Simulation summary

one Co adatom on surface-alloyed Cu(111) (top-layer atomic ratio Co:Cu = 1:3); transition-state theory on RPBE with PBEsol's prefactor (remark: not checked against measurements; the added element's arrangement is assumed; the prefactor is assumed, and may be tenfold off); site-exchange rate per path with a top-layer atom, 25 °C 8e-08 s⁻¹; site-exchange rate per path with a top-layer atom, 100 °C 0.00064 s⁻¹; site-exchange rate per path with a top-layer atom, 250 °C 18 s⁻¹; site-exchange rate per path with a top-layer atom, 400 °C 5300 s⁻¹
Al adatom on Ir(110); transition-state theory on r2SCAN+rVV10 with PBEsol's prefactor (remark: this method missed its lab check on barriers; the program warned about an electronic state; the slab's magnetism may be an artefact; the prefactor is assumed, and may be tenfold off); site-exchange rate per path with a top-layer atom, 25 °C 0.00024 s⁻¹; site-exchange rate per path with a top-layer atom, 100 °C 0.41 s⁻¹; site-exchange rate per path with a top-layer atom, 250 °C 2000 s⁻¹; site-exchange rate per path with a top-layer atom, 400 °C 210000 s⁻¹